Calculated properties

Task: estimate the r²SCAN + spin-orbit coupling result for cubic Fr$_2$TlYF$_6$ (Fm$\bar{3}$m).
Answer: SOC-induced valence-band spin splitting 0.00 meV, spin-splitting coefficient α$_{VB}$ 0.00 eV Å, SOC-induced conduction-band spin splitting 0.00 meV and spin-splitting parameter α of the conduction band 0.00 eV Å